Computed values

At the PBE level, Ba2TiNbO6 in P4/mmm shows a calculated E_g of 0.00 eV.
According to r²SCAN, tetragonal trilead tetraoxide has a calculated E_g of 1.53 eV. Measurements on Pb3O4 (P42/mbc) find a band gap of 2.1 eV (diffuse reflectance spectroscopy).
According to HSE06, the boron monophosphide(11-20) surface in R-3m (8.1 Å thick film) has a calculated E_g of 1.08 eV. When bulk BP (adamantine, F-43m) is measured, the band gap is 2.0 eV (300 K).
At the HSE06@PBE level, Li2Nb2N3F3 in C2 shows a calculated E_g of 2.80 eV.